First-principles data

| formula | case | theory | remark | shortest Co-Si bond distance [Å] | maximum bond distance r_max(Co–Si) [Å] | surface–adsorbate Co–Sn bond length [Å] |
|---|---|---|---|---|---|---|
| clean CoSi₂(111) surface with Si–Co–Si trilayer termination | surface Co atom (bonded to 7 Si, and to Sn of the adsorbate; 0.4 Å below the adsorbate-free surface's top heavy atom) beside reacted Sn(NMe2)4 (split into C6H18N3Sn (on Co and Si) and C2H6N (on Si)), coverage 0.91 × 10¹⁴ cm⁻² | r2SCAN+rVV10 | other products may be lower | 2.30 | 2.43 | 2.61 |